Calculations on CuBaPS4 (space group I-4) with PET-OMat-S (machine-learned potential) yield a B0 of 32 GPa.
Calculations on Sc4MgC2S(11-20) surface (space group P-6m2) (8.4 Å thick) with DFT-LDA yield a near-Fermi-level density of states (DOS, window half-width ≈ 0.2 eV) of 0.545 states/eV per atom.
With vdW-DF2, we obtain for a neutral titanium antisite on the platinum site (Ti_Pt) in PtTiS3Se (space group Cm) (36-atom supercell, referenced to the pure elements) (remark: doubtful: it includes the strain energy of another functional's geometry) an E_f of -3.11 eV.
Calculations on HfTi2C (space group Cmmm) with r2SCAN+SOC yield a near-Fermi-level density of states (DOS, window half-width ≈ 0.2 eV) of 0.716 states/eV per atom and an average vF of 3.071 10⁵ m/s.